Simulation summary

HSE06 gives the (110) face of K₂NaNiF₆ (space group I4/mmm) (terminated by NaNiF₄ over F, from the bulk band edges) an ionization energy of 7.8 eV.